We ran scalar-relativistic LDA on an isolated neutral Ar–Au atom pair (lowest-energy electronic solution found, vs. two non-interacting atoms) (remark: not checked against measurements) and found that its pair interaction energy at an interatomic distance of 2.2 Å is 0.401 eV, its pair interaction energy at an interatomic distance of 2.4 Å is 0.022 eV, its pair interaction energy at an interatomic distance of 2.6 Å is -0.108 eV, its pair interaction energy at an interatomic distance of 2.8 Å is -0.141 eV and its pair interaction energy at an interatomic distance of 3 Å is -0.136 eV.
We ran LAK on r2SCAN geometries on a Ga atom (bonded to 4 O; 2.92 Å from the defect) at an O vacancy (charge 0; the missing O was bonded to 2 In and 1 Ga; nearest metals Ga at 1.8 Å, In at 1.8 Å, In at 2.7 Å, Ga at 2.9 Å and Zn at 3.3 Å) in amorphous InGaZnO4 of low density (5.53 g/cm³) (remark: such values missed their lab check; a learned potential made the glass) and found that its C_Q(⁷¹Ga) is 13.0 MHz.
We ran HISS on an N vacancy near the Si3N4/polar-Al0.25Ga0.75N interfaces (N-face (000-1) Al0.25Ga0.75N/a-Si3N4 interface 2, site 3.7 Å into the Si3N4, bonded to 3 Si) (remark: one site in one model; includes a wider rearrangement of the stack; the carrier is trapped on other atoms nearby; not converged with the cell's size; the same calculation in HSE06 missed its lab check) and found that its trap energy ET − EV for the 0/-1 transition, with respect to the Al0.25Ga0.75N valence band is 2.42 eV.
We ran PBEsol + Boltzmann transport with a constant mean free path on rocksalt yttrium monoselenide (at the r2SCAN equilibrium geometry) (remark: the same calculation in r2SCAN missed its lab check; the lattice has imaginary phonons at 295 K in one or more functionals) and found that its ordinary low-field Hall coefficient RH at 295 K (negative for electrons) is -2.24 ×10⁻¹⁰ m³/C.
When Si–O scission (cluster: Si(CH3)(OH)2-OSiH3, model for: low-k OSG, etchant: H2SO4, solvent: water) (extra explicit H2O: 3, etchant: 1 mol/L, preassociated, mechanism: associative) is calculated with ωB97M-V/C-PCM//B3LYP-D4 (remark: this method missed its lab check; the change with temperature is unreliable), the lg(k/s⁻¹) per bond from Eyring theory at 80 °C and c(preassociated etchant) = 1 mol/L is 0.8 and the lg(k/s⁻¹) per bond from Eyring theory at 160 °C and c(preassociated etchant) = 1 mol/L is 1.3.
We ran r2SCAN on HSE06 geometries on a Cu_Si center in quartz (silica) (P3221, no. 154) (charge -2, spin 1/2, about C2 symmetry, nucleus: O with 2 Si at 1.61 to 1.65 Å, 4.4 Å from the atom with the most spin, mean of 2 alike) (remark: in a test radical the isotropic part was over 25% off the all-electron value) and found that its ¹⁷O isotropic hyperfine coupling constant is -0.81 MHz and its anisotropic part b of the ¹⁷O hyperfine interaction (A∥ = a_iso + 2b) is -0.68 MHz.
We ran RPBE//r2SCAN+rVV10 on the etch step *CuBr + *Br → CuBr2(g) (the Cu is an adatom, and takes Br from the terrace) on Cu(111) with 4.6 Br/nm² on the terrace (surface unit cell of 0.88 nm²) (remark: not checked against measurements; the saddle may be that of another motion) and found that its activation energy is 0.09 eV and its ETS − E_products(ads) is 0.47 eV.
We ran rev-vdW-DF2//r2SCAN+rVV10 on the reaction Cl* + H* → HCl(g) (recombinative desorption) at facing atoms of two dimer rows (Si-Cl and Si-H) on Si(001)-(2×1) with no spectator adsorbates around the reaction site (surface cell area 2.36 nm²) (remark: not checked against measurements; a state with two lone dangling bonds may have a lower, spin-polarized form) and found that its reaction energy ΔEr to the isolated products is 2.28 eV, its reaction energy to the adsorbed products, before desorption is 1.87 eV and its product desorption energy is 0.41 eV.
We ran r2SCAN on r2SCAN+rVV10 geometries on a Cl atom (bonded to Al, and to Ir of the surface; one of 2 alike) of intact adsorbed AlCl3 on clean Ir(111) surface (surface coverage 0.98 nm⁻²) and found that its initial-state Bader charge of Cl (no core hole) is -0.62 e, its q_Bader(Cl) with the core hole (hole charge included) is -0.06 e and its increase in the adsorbate's Bader electron population with the core hole (an overestimate of the charge transfer) is 0.52.
When HfSi (Pnma) (0.2 at.% excess Hf) is calculated with RPBE + transition-state theory with r2SCAN vibrations (remark: the same calculation in r2SCAN missed its lab check on diffusion in compounds; a lower path may exist), the activation energy for net-transport (non-tracer) diffusion of whole formula units along the b axis at 300 °C is 1.53 eV, the lg(D∥b/(cm²/s)) for net, non-tracer transport of complete formula units, T = 100 °C is -28.9, the lg(D∥b/(cm²/s)) for net, non-tracer transport of complete formula units, T = 300 °C is -21.2 and the lg(D∥b/(cm²/s)) for net, non-tracer transport of complete formula units, T = 400 °C is -19.2.
When CH2C(CH)O adsorbed on Ru(0001) is calculated with rev-vdW-DF2, the q_ads (Bader) is -0.85 e, the adsorbate-induced work function change, one adsorbate per 1.02 nm² is -0.26 eV and the highest unscaled harmonic adsorbate frequency ω_max is 3096 1/cm.
We ran r2SCAN+rVV10//rev-vdW-DF2 on CH3F adsorption on Ni-terminated δ-Ni2Si(100), axes ordered b < a < c (remark: the same calculation in rev-vdW-DF2 missed its lab check on binding energies) and found that its G_ads (harmonic), 10 Pa, 200 °C is 0.55 eV, its G_ads (harmonic), 10 Pa, 300 °C is 0.75 eV and its G_ads (harmonic), 10 Pa, 400 °C is 0.95 eV.
When an isolated neutral Se–Hg atom pair (lowest-energy electronic solution found, vs. two non-interacting atoms) is calculated with scalar-relativistic PBE0 (remark: not checked against measurements), the pair interaction energy at an interatomic distance of 0.8 Å is 595.6 eV, the pair interaction energy at an interatomic distance of 0.9 Å is 365.8 eV, the pair interaction energy at an interatomic distance of 1 Å is 226.1 eV, the pair interaction energy at an interatomic distance of 1.1 Å is 141.2 eV, the pair interaction energy at an interatomic distance of 1.2 Å is 89.18 eV and the pair interaction energy at an interatomic distance of 1.3 Å is 56.79 eV.
We ran ωB97M-V//ωB97X-D3(BJ) on the gas-phase dissociative electron attachment e⁻ + Pt(PF3) → Pt⁻ + PF3 (remark: not checked against measurements; includes a large, rough spin-orbit shift) and found that its thermochemical threshold at 0 K is 0.88 eV.
We ran RPBE//rev-vdW-DF2 on CH3N(CH3)CH2CH on the Ni/Si-terminated NiSi(010) surface (b < a < c setting) (remark: the same calculation in rev-vdW-DF2 missed its lab check) and found that its formation energy E_f with respect to gaseous CH4, NH3 and H2 is 4.32 eV.
We ran B2GP-PLYP-D3(BJ)//ωB97X-D3(BJ) on gaseous Rh(CO)(PMe3)⁺ (singlet, cation of: carbonyl(trimethylphosphine)rhodium) and found that its singlet–triplet electronic energy gap (ET − ES) is 0.80 eV.